- Rb2LiNpCl6 (C2/m): r2SCAN+U V_zz(Rb) -1.26 ×10²¹ V/m², Rb-site field-gradient asymmetry parameter 0.30, unsigned quadrupole coupling constant (QCC) of Rb 4.06 MHz, highest-frequency Rb NQR line 2.06 MHz, V_zz(Li) 0.013 ×10²¹ V/m², Li-site field-gradient asymmetry parameter 0.91